DFT results

crystal, symmetry, functional, remark, formation enthalpy [eV per atom]
Ba2SnBiO6, "Fm-3m, cubic", hybrid DFT (HSE06), doubtful: it includes the strain energy of another functional's geometry, -2.0
SrCaAuAs, F-43m, hybrid DFT (HSE06), -, -1.0
KTlS3, "Cmc21, orthorhombic", PET-OMat-S (machine-learned potential), -, -0.5
Sc6CoRu3Ni2, I4mm, SevenNet-l3i5 (machine-learned potential), -, -0.6